DFT results

- PbGeTi2O6 (I4mm): r2SCAN meta-GGA hole effective mass mh* harmonically averaged over directions 0.744 m_e
- NbWSe3Te (P3m1), Bi dopant on a Nb site (Bi_Nb), substituted fraction x = 1/4: rev-vdW-DF2 (remark: doubtful) near-Fermi-level density of states (DOS, window half-width ≈ 0.4 eV) 0.330 states/eV per atom
- Nb2C, (10-10) film, about 11 Å thick: DFT-LDA near-Fermi-level density of states (DOS, window half-width ≈ 0.2 eV) 0.720 states/eV per atom
- η-AuSn4(001) surface (Ccce), film thickness 6.5 Å: DFT (PBEsol) specific surface energy 0.58 J/m2
- RbPb2AsBr2(11-20) surface (P-6m2), film thickness 8.6 Å: r2SCAN+rVV10 E_vac − E_VBM 4.21 eV
- LaTiSi2 (Pmc21): DFT (PBE) near-Fermi-level density of states (DOS, window half-width ≈ 0.4 eV) 0.808 states/eV per atom
- Sn3GeO8 (Cmmm), Ga dopant on a Sn site (Ga_Sn) (site 1 of 2), substituted fraction x = 1/6: DFT (PBEsol) calculated maximum gap around the Fermi energy 1.241 eV, calculated energy gap between occupied and unoccupied states 0.000 eV
- LiNbO3-type magnesium metasilicate, neutral Si vacancy (V_Si), 40-atom simulation cell, with respect to the elemental phases: PET-OMat-S (machine-learned potential) formation energy E_f 12.23 eV
- Cr2TiS4(001) surface (C2/m), film thickness 10.6 Å: r2SCAN+rVV10 near-Fermi-level density of states (DOS, window half-width ≈ 0.2 eV) 0.612 states/eV per atom, spin polarization near EF 69.94 %, largest local spin magnetic moment μ_spin 2.572 μB
- Pb3Sn2SSe4 (R3m): MACE-MPA-0 (machine-learned potential) lowest optical phonon frequency at Γ (imaginary shown as negative) 22.08 cm-1
- HfO2 (P21212), (010) surface, 5.1 Å film: DFT-LDA calculated lowest direct bandgap 3.033 eV [observed: bulk HfO2 (phase not stated): smallest direct gap = 5.9 eV]
- Au3Bi(100) surface (Pmmn), film thickness 9.1 Å: DFT (PBE) (remark: doubtful: it includes the strain energy of another functional's geometry) specific surface energy 0.59 J/m2